HfCl₄ on clean Ge(100)-p(2×2) with buckled dimers, adsorbed without dissociation, 0.78/nm² | ωB97M-V//r2SCAN+rVV10 (remark: the same calculation in r2SCAN+rVV10 missed its lab check) | binding energy to the surface (negative if bound) -1.39 eV
Al(acac)I2 adsorbed on Al/Ir-terminated IrAl(110), acac: acetylacetonate | r2SCAN+rVV10//rev-vdW-DF2 (remark: the same calculation in rev-vdW-DF2 missed its lab check; some starts fell apart, so it may be short-lived) | ΔE_ads (negative for stable adsorption) -2.87 eV | formation energy (reference states: Al(s), CH₄(g), H₂O(g), HI(g), H₂(g)) -1.00 eV
octafluorocyclobutane adsorbed on bare rutile TiO2(110), adsorbed without dissociation, 0.87/nm² | ωB97M-V//r2SCAN+rVV10 (remark: not checked against measurements; depends on the slab's thickness) | binding energy to the surface (negative if bound) -0.65 eV
F₂ on the (101) face of low-cristobalite SiO₂ bearing 4.9 single silanol groups per nm², adsorbed without dissociation, 0.61/nm² | ωB97M-V//r2SCAN+rVV10 (remark: the same calculation in r2SCAN+rVV10 missed its lab check; at best metastable, as a reacted form is lower in r2SCAN+rVV10) | binding energy to the surface (negative if bound) -0.12 eV
Ru(EtCp)2 adsorbed on Ru(0001), with a full layer of H in fcc hollows, adsorbed without dissociation, 0.99/nm² | r2SCAN+rVV10 (remark: not checked against measurements) | binding energy to the surface (negative if bound) -0.96 eV
Ta(NMe2)5 adsorbed on fluorinated monoclinic HfO2(001), with 7.6 bridging F per nm², adsorbed without dissociation, 0.95/nm² | r2SCAN+rVV10 (remark: not checked against measurements; one of several forms of this termination; the surface is metastable, as it has a lower form) | binding energy to the surface (negative if bound) -1.35 eV
SiMe3(OMe) adsorbed on bare Ir(111), coverage 0.98 per nm², intact | r2SCAN+rVV10 (remark: this method missed its lab check) | binding energy to the surface (negative if bound) -0.89 eV
ZnEt2 adsorbed on bare β-Si3N4(0001), adsorbed without dissociation, 0.67/nm² | rev-vdW-DF2//r2SCAN+rVV10 (remark: not checked against measurements; the surface is metastable, as it has a lower form; at best metastable, as a reacted form is lower in r2SCAN+rVV10) | binding energy to the surface (negative if bound) -0.59 eV
SiMe3(NHSiMe3) adsorbed on Si(100)-(2×1), with one OH and one H on each dimer, and every OH on the same side of the row, adsorbed without dissociation, 0.85/nm² | r2SCAN+rVV10 in VASP (remark: not checked against measurements) | binding energy to the surface (negative if bound) -0.89 eV
H2O adsorbed on TiN(111), with a full layer of O in the places of the next N, coverage 1.08 per nm², intact | r2SCAN+rVV10 (remark: not checked against measurements; an idealized termination) | binding energy to the surface (negative if bound) -0.28 eV
benzene adsorbed on bare β-Mo2N(001), adsorbed without dissociation, 0.69/nm² | vdW-DF2 (remark: the same calculation in r2SCAN+rVV10 missed its lab check; the surface is metastable, as it has a lower form) | binding energy to the surface (negative if bound) -1.13 eV
ClF on hydroxylated α-Al₂O₃(0001) with 15.3 bridging OH per nm², adsorbed without dissociation, 0.73/nm² | HSE06-D3//r2SCAN+rVV10 (remark: not checked against measurements) | binding energy to the surface (negative if bound) -0.82 eV
CF₃ on the bare (010) surface of orthorhombic NiSi (Pnma, b the shortest lattice parameter), adsorbed without dissociation, 0.89/nm² | rev-vdW-DF2 (remark: not checked against measurements; may include a relaxation of the slab itself; the thin slab distorts; the surface is metastable, as it has a lower form; at best metastable, as a reacted form is lower in r2SCAN+rVV10) | binding energy to the surface (negative if bound) -2.61 eV
AlH(CH3)F adsorbed on Al-terminated γ-TiAl(110) | RPBE//rev-vdW-DF2 (remark: the same calculation in rev-vdW-DF2 missed its lab check) | ΔE_ads (negative for stable adsorption) -1.25 eV | formation energy referenced to solid Al and gas-phase CH₄, HF and H₂ -1.46 eV
N₂H₄/Pt(111), clean surface, adsorbed without dissociation, 0.94/nm² | r2SCAN+rVV10 (remark: this method missed its lab check) | binding energy to the surface (negative if bound) -1.71 eV
iPrOH adsorbed on Si0.5Ge0.5(100)-(2×1), with one H on each dimer atom, coverage 0.82 per nm², intact | RPBE-D3//r2SCAN+rVV10 (remark: not checked against measurements; one random arrangement of the alloy) | binding energy to the surface (negative if bound) -0.30 eV
H2 adsorbed on Mo(110) precovered with 5.3 Cl per nm², 1.12 nm² cell | optB88-vdW//rev-vdW-DF2 (remark: the same calculation in rev-vdW-DF2 missed its lab check on clean surfaces) | ΔE_ads (negative for stable adsorption) -0.11 eV
PhSH adsorbed on bare θ-TaN(0001), ending in Ta, coverage 1.12 per nm², intact | vdW-DF2 (remark: the same calculation in r2SCAN+rVV10 missed its lab check; the surface is metastable, as it has a lower form; at best metastable, as a reacted form is lower in r2SCAN+rVV10) | binding energy to the surface (negative if bound) -1.92 eV
SiI₃CH₂CHCH₂/IrSi(011), Si-terminated, axes b < a < c | rev-vdW-DF2 (remark: this method missed its lab check) | ΔE_ads (negative for stable adsorption) -1.60 eV | E_form using CH₄, SiH₄, HI and H₂ gases as references -0.79 eV
cyclohexene adsorbed on bare Cu(111), adsorbed without dissociation, 1.14/nm² | rev-vdW-DF2 (remark: the same calculation in r2SCAN+rVV10 missed its lab check) | binding energy to the surface (negative if bound) -0.61 eV
CoCp(CO)2 adsorbed on fluorinated β-Ga2O3(010), with 2.9 terminal F and 8.7 bridging F per nm², adsorbed without dissociation, 0.73/nm² | ωB97M-V//r2SCAN+rVV10 (remark: not checked against measurements; the surface is metastable, as it has a lower form; a bond of the surface opens) | binding energy to the surface (negative if bound) -1.85 eV
Si(nPr)Cl3 adsorbed on bare Cu2O(111), adsorbed without dissociation, 0.81/nm² | rev-vdW-DF2//r2SCAN+rVV10 (remark: not checked against measurements; at best metastable, as a reacted form is lower in r2SCAN+rVV10) | binding energy to the surface (negative if bound) -0.88 eV
atomic Br adsorbed on Si-terminated, (111)-oriented C54-TiSi₂ precovered with 17.6 × 10¹⁴ Si atoms/cm², surface cell area 1.36 nm² | RPBE//rev-vdW-DF2 (remark: the same calculation in rev-vdW-DF2 missed its lab check on clean surfaces; the surface itself rearranges; the layer rearranges into a lower form than its reference; the layer has a lower arrangement that the search missed; the search may have missed a lower arrangement of the layer) | ΔE_ads (negative for stable adsorption) -2.91 eV | coverage-induced change in adsorption energy from the clean surface (positive if weaker) -0.50 eV
atomic I adsorbate/Co(0001) system | optB88-vdW//rev-vdW-DF2 (remark: the same calculation in rev-vdW-DF2 missed its lab check) | ΔE_ads (negative for stable adsorption) -3.20 eV | formation energy with HI(g) and H₂(g) as reference states -2.12 eV